{"compound": "rhombohedral TlHg3Cd3SnSb3Se12", "space_group": "R3", "method": "r2SCAN+rVV10", "bulk modulus B_0 [GPa]": 22}
{"compound": "tetragonal MgIn2SiP4", "space_group": "I-42m", "method": "r2SCAN+rVV10", "bulk modulus B_0 [GPa]": 75}
{"compound": "rhombohedral Tl2BiInSe4", "space_group": "R-3m", "method": "r²SCAN", "bulk modulus B_0 [GPa]": 43}
{"compound": "orthorhombic LaAl2N3", "space_group": "Cmc21", "method": "r2SCAN+rVV10", "bulk modulus B_0 [GPa]": 162}
{"compound": "monoclinic SrCa6Pd3O12", "space_group": "P2/c", "method": "r²SCAN", "bulk modulus B_0 [GPa]": 115}
{"compound": "cubic Mg3WON3", "space_group": "Pm-3m", "method": "r²SCAN", "bulk modulus B_0 [GPa]": 240}
{"compound": "trigonal BaHgBi", "space_group": "P3m1", "method": "r²SCAN", "bulk modulus B_0 [GPa]": 32}
{"compound": "cubic MgNiTe", "space_group": "F-43m", "method": "r²SCAN", "bulk modulus B_0 [GPa]": 88}
{"compound": "AgAuSiSe3", "space_group": "Cc", "method": "r2SCAN+rVV10", "bulk modulus B_0 [GPa]": 39}
{"compound": "hexagonal Ti4NbCN4", "space_group": "P63mc", "method": "r²SCAN", "bulk modulus B_0 [GPa]": 297}
{"compound": "KMgB4", "space_group": "P6/mmm", "method": "r²SCAN", "bulk modulus B_0 [GPa]": 108}
{"compound": "cubic ZnRh2Se4", "space_group": "Fd-3m", "method": "r²SCAN", "bulk modulus B_0 [GPa]": 95}